Calculated properties

Within harmonic transition-state theory on rev-vdW-DF2, side-chain bond scission in cyclo[C(C(CH3)2)CHCHC(CH3)CHCH]* to form cyclo[C(C(CH2)(CH3))CHCHC(CH3)CHCH]* and H* on Ru(10-11) (remark: this method missed its lab check on barriers) is found to have a lg(k_fwd/s⁻¹) at 200 °C of 11.4, a lg(k_fwd/s⁻¹) at 300 °C of 11.7, a lg(k_fwd/s⁻¹) at 400 °C of 11.8 and a log10 k_b (s⁻¹ per site, unit coverages) at 300 °C of 5.3.

Within harmonic transition-state theory on rev-vdW-DF2, the reaction ring-C6* → chain-C6* on Mo(321) (chain-C6: a chain of bare carbon atoms, ring-C6: a ring of bare carbon atoms) (remark: this method missed its lab check on barriers) is found to have a lg(k_fwd/s⁻¹) at 200 °C of 8.6, a lg(k_fwd/s⁻¹) at 300 °C of 9.4, a lg(k_fwd/s⁻¹) at 400 °C of 10.0 and a log10 of the reverse rate constant in s⁻¹ at 300 °C of -5.5.